Simulation summary

According to ωB97X-D3(BJ), the prereaction complex for gas-phase formation of MoO₂(OH)₂ and HCl from MoO₂(OH)Cl and H₂O by protonolysis (multiplicity: singlet) has a H-Cl bond distance (bond that forms during the reaction) of 2.72 angstrom and a H–Cl Mayer BO (bond made in the reaction) of 0.00.
At the ωB97X-D3(BJ) level, the first-order saddle point on the gas-phase protolysis pathway from W(OH)₂Cl₄ + H₂O to W(OH)₃Cl₃ + HCl (reaction path with 2S+1 = 1) shows an interatomic distance R(H-Cl) of the incipient bond of 1.41 angstrom and a Mayer bond order of the forming H-Cl bond of 0.69.